[HSE06 ΔSCF] a-HfO₂ on a-InGaZnO₄, O atom (bonded to 1 Zn at 1.93 Å, 1 In at 2.08 Å and 1 Hf at 2.13 Å; 1.5 Å into the amorphous InGaZnO4 from the interface) in a stack (remark: atoms' shifts narrowly missed their lab check; one small model of the interface): O 1s XPS peak shift towards higher binding energy from the average position inside the amorphous InGaZnO₄ = -0.97 eV
[r²SCAN ΔSCF on HSE06 geometries] a-Al₂O₃ on a-In₃GaZn₂O₈, O atom (bonded to 1 H at 0.98 Å, 1 Zn at 1.99 Å and 1 In at 2.15 Å; bonded to the added H; 1.5 Å into the amorphous In3GaZn2O8 from the interface) at an O vacancy with added 2 H (charge +4; 2.0 Å into the amorphous In3GaZn2O8 from the interface) in a stack (remark: atoms' shifts narrowly missed their lab check; one small model of the interface; includes a wider rearrangement of the stack; the passivant doesn't stay bonded at the defect): O 1s binding energy shift relative to the average inside the defect-free amorphous In₃GaZn₂O₈ = 2.14 eV
[r²SCAN ΔSCF] InGaZnO4 (P2/m), Si on Ga's site next to a vacancy of O, Ga and Zn ordered in rows, charge +1, on the O site with 2 Ga at 1.88 to 2.15 Å and 2 Zn at 1.97 Å, atom: O with 1 Si at 1.63 Å and 2 Zn at 2.05 to 2.06 Å, 1.6 Å from the defect (remark: such values missed their lab check): O 1s core-level shift relative to the same site in the perfect crystal = 0.98 eV, O 1s core-level shift with respect to the site-averaged pristine bulk value = 1.05 eV, initial-state contribution to the O 1s core-level shift relative to the same site in the perfect crystal = 0.67 eV, final-state relaxation contribution to the O 1s BE shift from the perfect-lattice value at the same site = 0.31 eV
[r²SCAN ΔSCF on HSE06 geometries] amorphous Al2O3 on amorphous InGaZnO4, O atom (bonded to 3 Al at 1.77 to 2.00 Å; 2.2 Å from the defect's centre; 5.4 Å into the amorphous Al2O3 from the interface) at an O vacancy (charge +2; 5.1 Å into the amorphous Al2O3 from the interface) in a stack (remark: atoms' shifts narrowly missed their lab check; one small model of the interface; includes a wider rearrangement of the stack): O 1s CLS vs. the same atom with the defect absent = 1.04 eV